DFT results

third intermediate in the aqueous oxidation of the Si-Si bond of SiHF2-SiH3 (a cluster model of silicon) by HO2⁻, 3 further explicit waters, etchant at 1 mol/L, multistep oxidation; at this point: adduct; ωB97M-V/SMD//B3LYP-D4; Si-Si Wiberg bond order (bond to the leaving group): 0.88; IAO net charge q(Si) of the central atom: 1.32 e; IAO charge on the leaving Si: 0.28 e; Si-O WBO (newly formed bond): 0.53
second intermediate in the aqueous cleavage of the Si-Si bond of SiF3-SiH3 (a cluster model of silicon) by F⁻, 3 further explicit waters, etchant at 1 mol/L, associative path; at this point: adduct; ωB97M-V/SMD//B3LYP-D4; Si-Si Wiberg bond order (bond to the leaving group): 0.83; IAO net charge q(Si) of the central atom: 1.67 e; IAO charge on the leaving Si: 0.21 e; Si-O WBO (newly formed bond): 0.37
second intermediate in the aqueous cleavage of the Si-Si bond of SiH2(SiH3)-SiH3 (a cluster model of silicon) by F⁻, 1 further explicit water, etchant at 1 mol/L, associative path; at this point: with the bond broken and a new group on the center; ωB97M-V/SMD//B3LYP-D4; Si-Si Wiberg bond order (bond to the leaving group): 0.07; IAO net charge q(Si) of the central atom: 0.87 e; IAO charge on the leaving Si: -0.22 e; Si-F WBO (newly formed bond): 0.55
first intermediate in the aqueous cleavage of the Si-Si bond of SiH2(OH)-Si(SiH3)(GeH3)2 (a cluster model of SiGe) by F⁻, 3 further explicit waters, etchant at 1 mol/L, associative path; at this point: adduct; ωB97M-V/SMD//B3LYP-D4; Si-Si Wiberg bond order (bond to the leaving group): 0.89; IAO net charge q(Si) of the central atom: 0.96 e; IAO charge on the leaving Si: -0.15 e; Si-F WBO (newly formed bond): 0.37